Calculated properties

Crystal & Space group & Case & Method & Mean distance to the closest neighbouring atom [Å] & Film thickness measured between the outermost atomic centers [Å] & Shortest interatomic distance [Å] \\
\hline
Sr$_2$In$_3$ & No. 43 & (100)-oriented surface, film thickness 5.6 Å & r2SCAN meta-GGA & 3.105 & 4.464 & 2.889 \\
Ti2Mo & I4/mmm & (001) surface, 9.4 Å film & r2SCAN meta-GGA & 2.671 & 7.528 & 2.646 \\
LaCrSe$_3$ & No. 62 & (010)-oriented surface, film thickness 3.9 Å & DFT (PBEsol) & 2.470 & 3.426 & 2.357 \\
HfCuGe$_2$ & No. 129 & (101)-oriented surface, film thickness 10.4 Å & r2SCAN meta-GGA & 2.536 & 9.777 & 2.314 \\
Zr$_2$Ge & No. 189 & (10$\bar{1}$0)-oriented surface, film thickness 12.8 Å & r2SCAN meta-GGA & 2.780 & 11.14 & 2.715 \\
BaAuZnIn & No. 160 & (11$\bar{2}$0)-oriented surface, film thickness 9.1 Å & r2SCAN meta-GGA & 2.840 & 7.577 & 2.595 \\
Pd2ZnIn2 & P4/mbm & (100) surface, 3.4 Å film & r2SCAN meta-GGA & 2.551 & 2.440 & 2.435 \\
PbSnSSe & No. 8 & (010)-oriented surface, film thickness 12.6 Å & HSE06 hybrid DFT & 2.683 & 10.77 & 2.602 \\
TiVMo2N4 & P-6m2 & (11-20) surface, 4.2 Å film & r2SCAN meta-GGA & 1.987 & 2.789 & 1.895 \\
tistarite (Ti$_2$O$_3$) & - & (11$\bar{2}$0)-oriented surface, film thickness 10.1 Å & r2SCAN meta-GGA & 1.962 & 9.349 & 1.846 \\
Ag$_8$Ge & No. 139 & (100)-oriented surface, film thickness 4.3 Å & r2SCAN meta-GGA & 2.799 & 2.781 & 2.758 \\
In3GaP2Sb2 & R3m & (11-20) surface, 8.6 Å film & r2SCAN meta-GGA & 2.568 & 7.761 & 2.311 \\
HgAlSCl & No. 156 & (11$\bar{2}$0)-oriented surface, film thickness 3.6 Å & HSE06 hybrid DFT & 2.559 & 2.437 & 2.201 \\
HfZr2TiN2 & Amm2 & (010) surface, 11.4 Å film & DFT (PBEsol) & 2.153 & 10.43 & 2.078 \\
MnPt$_2$Ni$_9$ & No. 164 & (0001)-oriented surface, film thickness 18.6 Å & DFT (PBEsol) & 2.493 & 16.50 & 2.465 \\
MgHfSn$_2$ & No. 166 & (10$\bar{1}$0)-oriented surface, film thickness 4.8 Å & r2SCAN meta-GGA & 2.972 & 4.766 & 2.822 \\